Q: What does MACE-MPA-0 (machine-learned potential) give for Na2TaVS4 (No. 174)?
A: The VRH shear modulus G is 41.09 GPa, the Young's modulus (Voigt–Reuss–Hill average) is 100.6 GPa, the highest Γ-point phonon frequency of the simulation cell is 359.2 1/cm, the total energy with respect to the P-6m2-ordered phase is 10.84 meV atom⁻¹, the Poisson's ratio νH in the Hill approximation is 0.224 and the polycrystalline P-wave velocity is 4.924 km s⁻¹.

Q: What does GGA-PBEsol give for RbRhS2 (No. 160) (at the lattice parameters of CsRhS2)?
A: The VRH shear modulus G is 31.17 GPa, the Young's modulus (Voigt–Reuss–Hill average) is 78.49 GPa, the stiffness matrix element C11 is 121.2 GPa, the stiffness matrix element C12 is 39.40 GPa and the stiffness matrix element C13 is 25.08 GPa.

Q: What does EAM (force field) give for Co4AgCu (No. 38)?
A: The VRH shear modulus G is 46.45 GPa, the Young's modulus (Voigt–Reuss–Hill average) is 126.0 GPa, the Poisson's ratio νH in the Hill approximation is 0.356, the polycrystalline P-wave velocity is 4.788 km s⁻¹, the polycrystalline transverse sound velocity is 2.261 km s⁻¹ and the Debye temperature from elastic wave velocities is 327.3 K.

Q: What does PET-OMAD-S (machine-learned potential) give for Pd5Ga (No. 59)?
A: The VRH shear modulus G is 36.46 GPa, the Young's modulus (Voigt–Reuss–Hill average) is 102.4 GPa, the Poisson's ratio νH in the Hill approximation is 0.404, the polycrystalline P-wave velocity is 4.423 km s⁻¹, the polycrystalline transverse sound velocity is 1.774 km s⁻¹ and the Debye temperature from elastic wave velocities is 246.0 K.

Q: What does PET-OMat-S (machine-learned potential) give for MnCoCu2Te4 (No. 111)?
A: The VRH shear modulus G is 13.66 GPa, the Young's modulus (Voigt–Reuss–Hill average) is 33.35 GPa, the highest Γ-point phonon frequency of the simulation cell is 240.4 1/cm, the Poisson's ratio νH in the Hill approximation is 0.221, the polycrystalline P-wave velocity is 2.443 km s⁻¹ and the polycrystalline transverse sound velocity is 1.462 km s⁻¹.

Task: estimate the SevenNet-0 (machine-learned potential) result for ordered In0.5Al0.5As0.75Sb0.25 (No. 42).
Answer: VRH shear modulus G 20.46 GPa, Young's modulus (Voigt–Reuss–Hill average) 54.26 GPa, Poisson's ratio νH in the Hill approximation 0.326, HV (empirical estimate) 3.090 GPa, polycrystalline P-wave velocity 4.120 km s⁻¹ and polycrystalline transverse sound velocity 2.094 km s⁻¹

Q: What does PET-OMat-S (machine-learned potential) give for Ni5Cu2 (Immm)?
A: The VRH shear modulus G is 77.91 GPa, the Young's modulus (Voigt–Reuss–Hill average) is 205.5 GPa, the Poisson's ratio νH in the Hill approximation is 0.319, the polycrystalline P-wave velocity is 5.686 km s⁻¹, the polycrystalline transverse sound velocity is 2.932 km s⁻¹ and the Debye temperature from elastic wave velocities is 439.4 K.

Q: What does PET-OMAD-S (machine-learned potential) give for RbLiZnTe2 (No. 119) (at the lattice parameters of KLiZnTe2)?
A: The VRH shear modulus G is 14.87 GPa, the Young's modulus (Voigt–Reuss–Hill average) is 37.70 GPa, the stiffness matrix element C11 is 57.27 GPa, the stiffness matrix element C12 is 11.88 GPa, the stiffness matrix element C13 is 17.27 GPa and the stiffness matrix element C33 is 38.77 GPa.

Task: estimate the PET-OMat-S (machine-learned potential) result for Fe2PtCu8 (No. 12).
Answer: VRH shear modulus G 51.16 GPa, Young's modulus (Voigt–Reuss–Hill average) 138.0 GPa, Poisson's ratio νH in the Hill approximation 0.349, polycrystalline P-wave velocity 4.681 km s⁻¹, polycrystalline transverse sound velocity 2.256 km s⁻¹ and Debye temperature from elastic wave velocities 327.6 K

Task: estimate the GGA-PBEsol result for Y3ScGa4O12 (No. 6) (at the lattice parameters of Y3ScAl4O12).
Answer: VRH shear modulus G 103.0 GPa, Young's modulus (Voigt–Reuss–Hill average) 273.9 GPa, Poisson's ratio νH in the Hill approximation 0.330, polycrystalline P-wave velocity 7.870 km s⁻¹ and polycrystalline transverse sound velocity 3.969 km s⁻¹

Q: What does PET-OMat-S (machine-learned potential) give for Nb3Co2Al3 (P-62m)?
A: The VRH shear modulus G is 41.83 GPa, the Young's modulus (Voigt–Reuss–Hill average) is 115.1 GPa, the stiffness matrix element C11 is 229.9 GPa, the stiffness matrix element C12 is 97.08 GPa, the stiffness matrix element C13 is 140.3 GPa and the stiffness matrix element C33 is 177.9 GPa.

Task: estimate the r²SCAN result for VAu2 (No. 191) (at the lattice parameters of NbAu2) (remark: doubtful).
Answer: VRH shear modulus G 26.23 GPa, Young's modulus (Voigt–Reuss–Hill average) 72.97 GPa, stiffness matrix element C11 168.6 GPa, stiffness matrix element C12 135.4 GPa, stiffness matrix element C13 35.25 GPa and stiffness matrix element C33 256.7 GPa

Task: estimate the Stillinger-Weber (force field) result for ordered Hg0.4Zn0.6Se0.8Te0.2 (No. 160).
Answer: VRH shear modulus G 25.19 GPa, Young's modulus (Voigt–Reuss–Hill average) 66.76 GPa, stiffness matrix element C11 106.5 GPa, stiffness matrix element C12 49.91 GPa, stiffness matrix element C13 41.53 GPa and stiffness matrix element C33 95.96 GPa

Q: What does EAM (force field) give for Cu4Ag2Al9 (No. 12)?
A: The VRH shear modulus G is 35.97 GPa, the Young's modulus (Voigt–Reuss–Hill average) is 97.20 GPa, the total energy with respect to the C2-ordered phase is 0.419 meV atom⁻¹, the Poisson's ratio νH in the Hill approximation is 0.351, the polycrystalline P-wave velocity is 5.561 km s⁻¹ and the polycrystalline transverse sound velocity is 2.662 km s⁻¹.

Q: What does PET-OMAD-S (machine-learned potential) give for AuAg2Sb4 (No. 12)?
A: The VRH shear modulus G is 7.42 GPa, the Young's modulus (Voigt–Reuss–Hill average) is 21.54 GPa, the Poisson's ratio νH in the Hill approximation is 0.451, the polycrystalline P-wave velocity is 3.029 km s⁻¹, the polycrystalline transverse sound velocity is 0.903 km s⁻¹ and the Debye temperature from elastic wave velocities is 107.0 K.

Task: estimate the r²SCAN result for SrRh2O6 (No. 162) (remark: doubtful).
Answer: VRH shear modulus G 23.33 GPa, Young's modulus (Voigt–Reuss–Hill average) 65.08 GPa, stiffness matrix element C11 170.4 GPa, stiffness matrix element C12 143.7 GPa, stiffness matrix element C13 67.67 GPa and stiffness matrix element C33 105.3 GPa